First-principles data

At the DFT-HSE06 level, a neutral Ni vacancy in SrNiO3 [Pm-3m] (40-atom cell, from the pure elements) (remark: doubtful: it includes the strain energy of another functional's geometry) shows a formation energy E_f of 7.34 eV. At the DFT-HSE06 level, neutral antisite Si on the Rh sublattice in AsRh₂SiSr [I4mm] (supercell size: 25 atoms, reference: pure elements) (remark: doubtful: it includes the strain energy of another functional's geometry) shows a formation energy E_f of 2.65 eV. At the DFT-PBEsol level, a neutral Mg-on-Rh antisite in MgRhIn2 [Cmcm] (24-atom cell, from the pure elements) shows a formation energy E_f of 1.60 eV. At the DFT (LDA) level, a neutral V vacancy (next to 5 C and 1 N) in Ti4V2C3N3 [P4mm] (48-atom cell, from the pure elements) (remark: doubtful: it includes the strain energy of another functional's geometry) shows a formation energy E_f of 5.61 eV. At the DFT-PBEsol level, a neutral missing Cd atom in Cd₂HgTe₄Zn [Pmm2] (supercell size: 32 atoms, reference: pure elements) (remark: doubtful) shows a formation energy E_f of 1.96 eV. At the DFT-PBEsol level, neutral antisite As on the Ga sublattice (site 1 of 4) in As₈Ga₉N [P31m] (supercell size: 36 atoms, reference: pure elements) shows a formation energy E_f of 1.52 eV. At the r²SCAN+rVV10 level, a neutral missing Fe atom in Co₂FeHf₃ [P-3m1] (supercell size: 36 atoms, reference: pure elements) (remark: doubtful: it includes the strain energy of another functional's geometry) shows a formation energy E_f of 1.47 eV. According to r²SCAN-L, neutral antisite Ru on the Ir sublattice in Ir₂MoRu₄W [Amm2] (supercell size: 32 atoms, reference: pure elements) (remark: doubtful: it includes the strain energy of another functional's geometry) has a formation energy E_f of 0.53 eV. According to DFT-PBEsol, neutral antisite Ge on the Si sublattice (site 1 of 7) in C₂Ge₃Si₇ [P3m1] (supercell size: 36 atoms, reference: pure elements) has a formation energy E_f of 0.16 eV. According to SevenNet-l3i5 (machine-learned potential), neutral H in an interstitial position in MnMo₅Nb₆ [Immm] (supercell size: 24 atoms, reference: pure elements) has a formation energy E_f of 0.12 eV. According to DFT-HSE06, neutral antisite Zn on the Ag sublattice in AgZn₄ [C2/m] (supercell of 30 atoms, under zinc-rich conditions) (remark: doubtful: it includes the strain energy of another functional's geometry) has a formation energy E_f of 0.34 eV. At the PBEsol+D3(BJ) level, neutral O in an interstitial position in AsBeHSr [P4/nmm] (supercell size: 32 atoms, reference: pure elements) (remark: doubtful: it includes the strain energy of another functional's geometry) shows a formation energy E_f of -3.66 eV. According to r²SCAN+SOC, a neutral Rh vacancy (next to 3 Cu and 9 Rh) in Rh3Cu [P-6m2] (36-atom cell, Cu-rich) (remark: doubtful: it includes the strain energy of another functional's geometry) has a formation energy E_f of 1.78 eV. According to PET-OMat-S (machine-learned potential), neutral antisite Ir on the Y sublattice in IrNiScY [F-43m] (supercell size: 32 atoms, reference: pure elements) has a formation energy E_f of 1.90 eV. At the DFT (LDA) level, neutral antisite Pt on the Ti sublattice in Pt₂Si₂TiZr [P-4m2] (supercell size: 48 atoms, reference: pure elements) (remark: doubtful: it includes the strain energy of another functional's geometry) shows a formation energy E_f of 4.22 eV. At the DFT-HSE06 level, a neutral missing Ta atom (site 1 of 2) in N₇Nb₂Ta₂Ti₃ [Cm] (supercell size: 42 atoms, reference: pure elements) (remark: doubtful: it includes the strain energy of another functional's geometry) shows a formation energy E_f of 2.81 eV.